With optB86b-vdW, we obtain for 3L MoS2/WS2/MoS2 (AbA BcB CbC, bottom → top) (sites lettered from the bottom, anions in capitals, strained to a common lattice) (remark: not checked against measurements; this method probably binds layers somewhat too strongly) an areal binding energy per interlayer interface of 25.11 meV Å⁻².